Simulation summary

BiSbS₃ in #160, two-dimensional crystal, 2 ML
functional: PBE+D3(BJ)
remark: doubtful
electron affinity (EA): 5.19 eV

Si2CGe in R3m
functional: DFT (PBEsol)
density of states N(E) averaged over approximately EF ± 0.4 eV: 0.206 states/eV per atom

Ni₃Pt₂ in #12
functional: rSCAN
density of states N(E) averaged over approximately EF ± 0.4 eV: 1.091 states/eV per atom
spin polarisation near the Fermi level: -65.04 %
largest on-site spin moment: 0.819 μB

Sn₂Ge₂SSe₃ in #160, neutral S-on-Sn antisite defect (next to 3 Se), 32-atom supercell, referenced to the pure elements
functional: SevenNet-l3i5 (machine-learned potential)
E_f: 1.67 eV